Computed values

Calculations on BaSrCa2Cu (P4/mmm) with DFT (r2SCAN) yield a R(450 nm) of 54 %, a R(550 nm) of 50 %, a R(633 nm) of 57 % and a R(650 nm) of 59 %.
Calculations on CaY3Ag2 (Pmc2_1, no. 26) with DFT (r2SCAN) yield a R(450 nm) of 46 %, a R(550 nm) of 51 %, a R(633 nm) of 54 % and a R(650 nm) of 54 %.
Calculations on MgIr4ZnGa2 (P4/mmm, no. 123) with DFT (r2SCAN) yield a R(450 nm) of 45 %, a R(550 nm) of 44 %, a R(633 nm) of 42 % and a R(650 nm) of 42 %.
Calculations on Sc4RhPd5 (C2/m, no. 12) with DFT (r2SCAN) yield a R(450 nm) of 44 %, a R(550 nm) of 48 %, a R(633 nm) of 51 % and a R(650 nm) of 52 %.